compound  functional  remark  result
Mo-site Re in free-standing MoSi₂N₄ single layer  dielectric-dependent range-separated hybrid r2SCAN  -  lowest-energy charge state for a mid-gap Fermi level 1 e; maximum stable defect charge q_max 1 e; smallest stable q (signed) 0.00 e
CO on Se's site in free-standing monolayer 2H-MoSe2  dielectric-dependent range-separated hybrid r2SCAN  -  lowest-energy charge state for a mid-gap Fermi level 0.00 e; maximum stable defect charge q_max 1 e; smallest stable q (signed) -1 e
K adatom on free-standing monolayer 2H-MoTe₂  HSE06 hybrid DFT  a charge is only barely stable  lowest-energy charge state for a mid-gap Fermi level 1 e; maximum stable defect charge q_max 1 e; smallest stable q (signed) -1 e
an adatom of Cl on free-standing monolayer 2H-MoS2  dielectric-dependent range-separated hybrid r2SCAN  -  lowest-energy charge state for a mid-gap Fermi level 0.00 e; maximum stable defect charge q_max 1 e; smallest stable q (signed) -1 e
In-site Ge in free-standing InSe single layer  r2SCAN+rVV10  -  lowest-energy charge state for a mid-gap Fermi level 1 e
single Mo atom adsorbed on the Se side of free-standing 2H Janus MoSSe monolayer  r2SCAN+rVV10  -  lowest-energy charge state for a mid-gap Fermi level 0.00 e
Cu substituting for B in free-standing single-layer h-BN  dielectric-dependent range-separated hybrid r2SCAN  -  lowest-energy charge state for a mid-gap Fermi level 0.00 e; maximum stable defect charge q_max 0.00 e; smallest stable q (signed) -1 e
N_Zr in free-standing monolayer β-ZrNCl  dielectric-dependent range-separated hybrid r2SCAN  -  lowest-energy charge state for a mid-gap Fermi level 1 e; maximum stable defect charge q_max 1 e; smallest stable q (signed) -2 e
Mo on W's site beside O on Se's site in free-standing monolayer 2H-WSe2  r2SCAN+rVV10  -  lowest-energy charge state for a mid-gap Fermi level 0.00 e
single Au atom adsorbed on the Se side of free-standing 2H Janus WSSe monolayer  HSE06 hybrid DFT  -  lowest-energy charge state for a mid-gap Fermi level 0.00 e; maximum stable defect charge q_max 1 e; smallest stable q (signed) -1 e
V_S in free-standing single-layer GeS, puckered structure  dielectric-dependent range-separated hybrid r2SCAN  a charge is only barely stable  lowest-energy charge state for a mid-gap Fermi level 0.00 e; maximum stable defect charge q_max 1 e; smallest stable q (signed) -2 e
interstitial sulfur within the layer of free-standing single-layer 1T-PtS₂  HSE06 hybrid DFT  a further charge may be stable  lowest-energy charge state for a mid-gap Fermi level 0.00 e; maximum stable defect charge q_max 1 e; smallest stable q (signed) -1 e
vacancy of Se beside a vacancy of Se across the layer in free-standing monolayer SnSe (puckered)  dielectric-dependent range-separated hybrid r2SCAN  -  lowest-energy charge state for a mid-gap Fermi level 0.00 e; maximum stable defect charge q_max 2 e; smallest stable q (signed) -2 e
S on Se's site in free-standing monolayer 1T-ZrSe2  dielectric-dependent range-separated hybrid r2SCAN  -  lowest-energy charge state for a mid-gap Fermi level 0.00 e; single stable charge state 0.00 e
O-for-S substitution in a freestanding 1T-phase ZrS₂ monolayer  r2SCAN+rVV10  -  lowest-energy charge state for a mid-gap Fermi level 0.00 e
S-site Cl in free-standing GaS single layer  HSE06 hybrid DFT  -  lowest-energy charge state for a mid-gap Fermi level 1 e; maximum stable defect charge q_max 1 e; smallest stable q (signed) -1 e
an adatom of Ti on free-standing monolayer 1T-HfS2  dielectric-dependent range-separated hybrid r2SCAN  a further charge may be stable  lowest-energy charge state for a mid-gap Fermi level 1 e; maximum stable defect charge q_max 2 e; smallest stable q (signed) -2 e
substitutional Ta–S vacancy complex, with Ta at the W site, in freestanding monolayer 2H-WS₂  r2SCAN+rVV10  -  lowest-energy charge state for a mid-gap Fermi level -1 e
Ni adsorbed on free-standing monolayer 1T-SnSe₂  rev-vdW-DF2  -  lowest-energy charge state for a mid-gap Fermi level 0.00 e
Al on Ga's site in free-standing monolayer GaTe  HSE06 hybrid DFT  -  lowest-energy charge state for a mid-gap Fermi level 0.00 e; single stable charge state 0.00 e
P on Sb's site in free-standing monolayer antimonene (buckled honeycomb)  rev-vdW-DF2  -  lowest-energy charge state for a mid-gap Fermi level 0.00 e
Ta_W defect in a free-standing 2H-WTe₂ monolayer  r2SCAN+rVV10  -  lowest-energy charge state for a mid-gap Fermi level -1 e
Te-for-Se substitution in a freestanding 1T-phase PtSe₂ monolayer  HSE06 hybrid DFT  -  lowest-energy charge state for a mid-gap Fermi level 0.00 e; single stable charge state 0.00 e
N at the S site of monolayer PdS₂ in the pentagonal phase (free-standing)  r2SCAN+rVV10  -  lowest-energy charge state for a mid-gap Fermi level 0.00 e